DFT results

formula & space group & case & functional & remark & result \\
\hline
Cu & Fm-3m, cubic & kink in the [011]-directed step bounding the (100) terrace, from the unreconstructed (11 -2 1) vicinal surface, kink spacing 7.6 Å, terrace width 9.3 Å & LDA on rescaled PBEsol geometries & the same calculation in r2SCAN+rVV10 missed its lab check; not converged with the slab's thickness or the k-mesh & E_kink 147 meV; mean thermal kink spacing x_0 (independent-kink estimate, 25 °C) 38 nm; mean thermal kink spacing x_0 (independent-kink estimate, 200 °C) 4.8 nm; mean thermal kink spacing x_0 (independent-kink estimate, 400 °C) 1.8 nm \\
free-standing (101) slab of tetragonal (P42/nmc) ZrO2 with 5 cation layers & - & planes indexed in a 3.6 × 3.6 × 5.2 Å lattice, strained by +1.5% along both in-plane axes, bare surfaces & one-shot HSE06 on r2SCAN+rVV10 orbitals and geometries & not checked against measurements; it may have no barrier to the lower form; only metastable & surface formation energy (mean of both faces, relative to the equally strained crystal) 1.21 J/m^2; formation energy from unstrained monoclinic (P21/c) bulk 463.0 meV per cation \\
Pt2Si2Y & I4/mmm, tetragonal & geometry optimized at the r²SCAN level & r2SCAN + SOC + Boltzmann transport with a constant mean free path & the same calculation in r2SCAN missed its lab check & ordinary low-field Hall coefficient R_H for B ∥ a at 295 K (negative for electrons) 2.06 ×10⁻¹⁰ m³/C; normal Hall coefficient at 295 K in a weak magnetic field parallel to c (negative for n-type conduction) -0.084 ×10⁻¹⁰ m³/C; orientationally averaged weak-field ordinary Hall coefficient at 295 K 1.34 ×10⁻¹⁰ m³/C \\
α-AlF3(01-12), 5c site & - & reaction Al(Me2amd)* + F* + H(Me2amd)(g) → Al(Me2amd)2* + HF(g) (Me2amd = N,N'-dimethylacetamidinate) at a top Al atom (originally bonded to 5 F), 1.92 nm² supercell & rev-vdW-DF2//r2SCAN+rVV10 & not checked against measurements; a state may be metastable & reaction energy ΔE for taking up the ligand 1.81 eV \\
hydrogenated amorphous silicon carbonitride (SiCN:H) with 39% H (modelled as Si36N22C28H54) & - & reaction Si-C + H2O → Si-OH + H-C of one molecule with one Si-C bond, at one 1.89 Å bond picked as typical, with the attacked Si bonded to 3 N and 1 C, and the leaving C to 2 H and 2 Si at angles of 107°, 110° and 115° to the bond, in the product & r2SCAN+rVV10 & the glass is a bond-switching model & q_Bader(attacked Si) 3.11 e; Bader charge on the leaving C atom -0.67 e; Bader charge of the molecule-derived O -1.44 e; q_Bader(transferred H) 0.01 e \\
decomposition of adsorbed Mo(OH)Cl2 to adsorbed MoCl2 and OH over the Mo/N-terminated (001) surface of β-Mo2N & - & - & r2SCAN+rVV10//rev-vdW-DF2 & the same calculation in rev-vdW-DF2 missed its lab check & barrier height from the adsorbed reactant to the transition state 0.64 eV \\
alpha-quartz O2Si & P3221, trigonal & vacancy–B defect pair (V_O–B_Si), charge 0, spin 1/2, about C1 symmetry, nucleus: Si with 3 O at 1.62 to 1.63 Å, with the most spin & PBEsol on HSE06 geometries & the isotropic part lacks core polarization & ²⁹Si isotropic hyperfine coupling constant -1137 MHz; anisotropic ²⁹Si hyperfine constant b (A∥ = a + 2b) -53.9 MHz \\
W2N & I41/amd & interstitial Ta & RPBE on r2SCAN geometries & not checked against measurements; the host's order may not be its lowest; it pushes an atom of W off its site & dissolution energy of Ta, referenced to bulk Ta 7.09 eV \\
a-SiC:H with 42 at.% H (modeled as Si40C44H60) & - & reaction Si-CH3 + H2 → Si-H + CH4 of one molecule with one Si-CH3 bond, at one 1.88 Å bond picked for a low transition state and for a low product, with the attacked Si bonded to 2 C and 2 Si, and the leaving C to 3 H and 1 Si at angles of 108°, 109° and 114° to the bond, at the transition state & r2SCAN+rVV10 & the glass is a bond-switching model; other bonds change too & imaginary frequency (rest of the glass fixed) 1527 cm-1; d(Si–C) between the attacked and leaving atoms 2.21 Å; r(Si_attacked–H_mol) for the molecule's attacking atom 1.73 Å; H–H separation between the attacking and transferring atoms of the molecule 1.04 Å; d(C_leaving–H_transferred) 1.46 Å \\
an isolated pair of neutral N and Ca atoms & - & lowest electronic state found, classical scattering by the repulsive part of the potential, by centre-of-mass energy & scalar-relativistic r2SCAN & not checked against measurements & MTCS at 100 eV 2.01 Å² \\
bare Mo(110) slab & - & reaction Mo(CO)6 → Mo(CO)5* + CO* at a full inhibitor layer of trimethoxy(phenyl)silane (bound by SiPh(OMe)3 → SiC9H13O3* + ½ H2; 1.3 per nm²), less one molecule per cell,, surface cell area 1.54 nm² & r2SCAN+rVV10 & not checked against measurements & reaction energy with the products still adsorbed, referenced to the separated reactants -6.34 eV \\
H2O adsorbed at the fluorinated (-111) face of monoclinic HfO2, 18.3 F per square nanometre & - & molecularly adsorbed at 0.76 per nm² & ωB97M-V//r2SCAN+rVV10 & not checked against measurements; the surface is metastable, as it has a lower form; a bond of the surface opens & energy of adsorption, negative when adsorption is favorable -1.15 eV \\
wurtzite AlN alloyed with Sb at 25% of the cation sites & - & fully relaxed, single Al36Sb12N48 SQS & HSE06 hybrid DFT & - & longitudinal acoustic velocity along c (open circuit) 8.20 km/s \\
the reaction HCN* → CH* + N* on Ru(0001) precovered with 9.8 CH per nm² & - & 1.02 nm² cell & RPBE//rev-vdW-DF2 & not checked against measurements & energy change of the surface reaction, each species adsorbed on its own -0.58 eV \\
amorphous InGaZnO4 with a low mass density of 4.75 g cm⁻³ & - & Ga atom (bonded to 4 O; 3.30 Å from the defect) at an O vacancy (charge 0; the missing O was bonded to 3 In; nearest metals In at 1.9 Å, In at 2.1 Å, In at 2.4 Å, Ga at 3.3 Å and Ga at 3.6 Å) & HSE06 on r2SCAN geometries & such values missed their lab check; a learned potential made the glass; the sign means little, as η is near 1 & ⁷¹Ga quadrupole coupling C_Q (eQV_zz/h) -10.6 MHz \\
HF/MgO(100) (5.7 molecules nm⁻² adsorbed on the clean surface) & - & 1.41 nm² supercell & r2SCAN+rVV10 & a rebuilt layer, which a real surface needn't reach & average Bader atomic charge before the modification, for lifted surface Mg bonded to 2 of the added F 1.74 e; mean Bader charge after the modification, lifted surface Mg bonded to 2 F of the added atoms 1.76 e; average length on the unmodified surface of the back bonds to O that stay intact, for surface Mg later lifted and bonded to 2 added F 2.098 Å; average length of the intact Mg–O back bonds after surface modification (lifted surface Mg bonded to 2 added F) 1.972 Å \\
ordered Hf0.5Zr0.5O2 & Pc, monoclinic & Cu substitutional on Hf, polar orthorhombic phase, Hf and Zr in alternate (001) planes, charge -1, spin 1, about C1 symmetry, nucleus: Cu with 5 O at 1.93 to 2.09 Å, part of the defect and with the most spin & HSE06 hybrid DFT & transition-metal guests' couplings missed their lab check; much of the isotropic part may be the PAW potential's error; the orbital term is left out, and may be large & ⁶³Cu HFC principal component of least magnitude -249 MHz; ⁶³Cu hyperfine A-tensor eigenvalue with the second-largest absolute value -305 MHz; largest-magnitude principal value of the ⁶³Cu hyperfine tensor -320 MHz; core-polarization contribution to the isotropic hyperfine coupling constant of ⁶³Cu -156 MHz \\
aqueous oxidation of the Si-Si bond of Si(SiH3)(OH)2-SiH3 (a cluster model of silicon) by H2O2 with F⁻ & - & +3 explicit H2O, [preassociated etchant] = 1 M, stepwise oxidation & LC-ωPBE-D3(BJ)/SMD//B3LYP-D4 & this method missed its lab check; in ωB97M-V/SMD it lies below a neighboring minimum, so is no barrier from that side & first transition-state free energy with respect to infinitely separated reactants (silicon–oxygen bond formation and hydrogen transfer, 25 °C) 55.7 kJ mol⁻¹ \\
the gas-phase reaction AlH2(SiMe3) → AlH2 + SiMe3 & - & - & CCSD(T)//PBE0-D3(BJ) & not checked against measurements & enthalpy of bond dissociation at 298 K 285.8 kJ mol⁻¹ \\
Ge & - & I on a lattice site & HSE06 hybrid DFT & - & nearest-neighbor I-Ge distance (charge state +2) 2.78 Å; magnitude of the I displacement from its lattice site for defect charge +2 0.07 Å; nearest-neighbor I-Ge distance (charge state +1) 2.79 Å; magnitude of the I displacement from its lattice site for defect charge +1 0.08 Å; nearest-neighbor I-Ge distance (charge state 0) 2.72 Å; magnitude of the I displacement from its lattice site for defect charge 0 0.93 Å \\
wurtzite GaN with Lu on 33.3% of the cation sites & - & (0001) film at +3% biaxial strain, one quasi-random Ga32Lu16N48 cell & DFT-LDA & not checked against measurements & longitudinal acoustic velocity along c (open circuit) 5.56 km/s \\
amorphous In-Ga-Zn oxide (In:Ga:Zn = 2:3:1) & - & In atom (bonded to 6 O; 3.54 Å from the defect) at an O vacancy (charge +2; the missing O was bonded to 2 In, 1 Ga and 1 Zn; nearest metals Ga at 1.7 Å, Zn at 2.1 Å, In at 2.4 Å, In at 2.5 Å and In at 3.5 Å) & r2SCAN meta-GGA & such values missed their lab check, which had only other elements; a learned potential made the glass; includes a lasting rearrangement of the glass & nuclear quadrupole interaction constant C_Q(¹¹⁵In) -118 MHz; electric field gradient asymmetry parameter 0.67 \\
the gas-phase reaction MoF5 → MoF4 + F & - & - & a collision-limit estimate on ωB97M-V//PBE0-D3(BJ) & not checked against measurements & log₁₀ of the upper-bound high-pressure-limit rate coefficient in s⁻¹ at 200 °C -25.5; log₁₀ of the upper-bound high-pressure-limit rate coefficient in s⁻¹ at 300 °C -18.1; log₁₀ of the upper-bound high-pressure-limit rate coefficient in s⁻¹ at 400 °C -12.9 \\
the gas-phase ligand exchange TiI4 + SiH(CH3)3 → TiHI3 + SiI(CH3)3 & - & - & transition-state theory with Eckart tunneling on r2SCAN-D4//ωB97X-D3(BJ) & not checked against measurements & base-10 logarithm of the limiting high-pressure rate constant k_∞ in cm³ molecule⁻¹ s⁻¹ at 100 °C -28.3; base-10 logarithm of the limiting high-pressure rate constant k_∞ in cm³ molecule⁻¹ s⁻¹ at 200 °C -25.4; base-10 logarithm of the limiting high-pressure rate constant k_∞ in cm³ molecule⁻¹ s⁻¹ at 300 °C -23.5; base-10 logarithm of the limiting high-pressure rate constant k_∞ in cm³ molecule⁻¹ s⁻¹ at 400 °C -22.2 \\
PtAl & P213 & stoichiometric crystal & r2SCAN + transition-state theory with r2SCAN vibrations & this method missed its lab check on diffusion in compounds; a lower path may exist & -d ln D/d(1/k_BT) at 300 °C, D being the net-transport (not tracer) diffusivity of Al 2.70 eV; log10 of the mass-transport (non-tracer) diffusion coefficient of Al in cm²/s at 100 °C -37.5; log10 of the mass-transport (non-tracer) diffusion coefficient of Al in cm²/s at 300 °C -24.8; log10 of the mass-transport (non-tracer) diffusion coefficient of Al in cm²/s at 400 °C -21.3; frequency factor D_0 for net Al transport (not the tracer value) 0.08 cm²/s; activation volume for net-transport (non-tracer) diffusion of Al 1.12 atomic volumes \\
bare Ru(0001) versus AlN(0001), with NH2 on three in four of the top Al atoms and NH3 on the rest & - & initial uptake of (1,3-cyclohexadiene)(p-cymene)ruthenium with no inhibitor, precursor at 10 Pa & transition-state theory on rev-vdW-DF2//r2SCAN+rVV10 (no better than guessing on published processes) & this method missed its lab check on sticking probabilities; first steps on ideal surfaces, not a film's selectivity; the limits are for a further step that takes 1 s or no time; this approach missed its lab check on selectivity; uptake on AlN is rough; uptake on Ru(0001) may be too high & log10 uptake-rate ratio, Ru(0001) over AlN, at 150 °C (lower bound) 23.8; log10 uptake-rate ratio, Ru(0001) over AlN, at 250 °C (lower bound) 20.4; log10 uptake-rate ratio, Ru(0001) over AlN, at 350 °C (lower bound) 18.1; upper end of the range of log10(rate on Ru(0001) / rate on AlN) for uptake at 150 °C 28.4; upper end of the range of log10(rate on Ru(0001) / rate on AlN) for uptake at 250 °C 25.8; upper end of the range of log10(rate on Ru(0001) / rate on AlN) for uptake at 350 °C 22.6 \\
an isolated pair of neutral Zr and Sb atoms & - & lowest electronic state found, positive if the Sb end is positive & scalar-relativistic r2SCAN & - & dipole moment at a separation of 1.4 Å -1.85 D; dipole moment at a separation of 1.5 Å -1.78 D; dipole moment at a separation of 1.6 Å -0.67 D; dipole moment at a separation of 1.8 Å -2.11 D; dipole moment at a separation of 2 Å -3.52 D; dipole moment at a separation of 2.2 Å -4.47 D \\
bond scission in SiH2Cl* yielding SiHCl* + H* on Si-terminated TiSi(210) (axes chosen so that b < c < a) & - & - & RPBE//rev-vdW-DF2 & - & barrier height from the adsorbed reactant to the transition state 0.32 eV \\
pair of neutral Be and Zn atoms in vacuum & - & lowest electronic state identified & scalar-relativistic r2SCAN & - & energy of the second-lowest electron configuration found relative to the lowest at r = 0.8 Å 0.62 eV; energy of the second-lowest electron configuration found relative to the lowest at r = 0.9 Å 0.39 eV; energy of the second-lowest electron configuration found relative to the lowest at r = 1 Å 0.19 eV; energy of the second-lowest electron configuration found relative to the lowest at r = 1.1 Å 0.01 eV; energy of the second-lowest electron configuration found relative to the lowest at r = 1.2 Å 0.23 eV; energy of the second-lowest electron configuration found relative to the lowest at r = 1.3 Å 0.45 eV \\
gas-phase reaction TaBr5 + NH3 → TaBr4(NH2) + HBr & - & - & CCSD(T)//PBE0-D3(BJ) & not checked against measurements & ΔrH(298 K) 14.7 kJ mol⁻¹ \\
BaTiO3 (perovskite) & - & (111)-oriented film under -2% biaxial strain, space group R3m, pseudocubic setting with a ≤ b ≤ c & DFT-LDA & not checked against measurements; the cell is polar, so this may be a frozen ferroelectric's response & ionic polarization calculated from formal charges 11.8 μC/cm2 \\
amorphous In-Ga-Zn-O (In:Ga:Zn = 5:1:6) & - & In atom (neighbours O at 2.07, 2.08 and 2.10 Å; H at 1.71 Å; nearest metal In at 3.15 Å; 1.71 Å from the defect) at an O vacancy holding one H (charge +1; as H on metal; the missing O was bonded to 4 In; nearest metals In at 1.9 Å, In at 2.3 Å, In at 2.3 Å, In at 2.4 Å and In at 3.8 Å) & HSE06 ΔSCF on r2SCAN geometries & not checked against measurements; a learned potential made the glass; without the cell's charged background, about 0.2 eV higher per unit of positive charge & XPS chemical shift ΔE_b of the In 3d level relative to its mean in the defect-free film 0.34 eV \\